According to r2SCAN ΔSCF on r2SCAN+rVV10 geometries, a surface Ru atom (bonded to 9 Ru, and to O and C of the adsorbate; level with the adsorbate-free surface's top heavy atom) beside reacted RuCpEt(CO)2 (split into C8H10ORu (on Ru) and CO (on Ru)) on bare Ru(0001) (coverage 0.99 per nm²) (remark: its lab check passed, but had no case like this; other products may be lower) has a Ru 3d5/2 core-level binding energy (CLBE, Fermi-level reference, aligned to one measured peak) of 279.76 eV, a ruthenium 3d5/2 core-electron binding energy shift (ΔCEBE) from the same level in the substrate of -0.23 eV, a Ru 3d5/2 XPS shift due to initial-state effects, measured from the substrate's own peak of -0.18 eV and a relaxation contribution to the Ru 3d5/2 chemical shift with respect to the substrate peak of -0.05 eV.
According to r2SCAN ΔSCF on r2SCAN+rVV10 geometries, a surface Ru atom (bonded to 6 Al and 4 Ru, and to Cl of the adsorbate; level with the adsorbate-free surface's top heavy atom; one of 2 alike) beside reacted HfCl4 (split into Cl3Hf (on Al and Ru) and Cl (on Al and Ru)) on clean RuAl(110) (coverage 1.00 per nm²) (remark: its lab check passed, but had no case like this; its calibration, in a metal, may not carry over; other products may be lower) has a Ru 3d5/2 core-level binding energy (CLBE, Fermi-level reference, aligned to one measured peak) of 278.63 eV.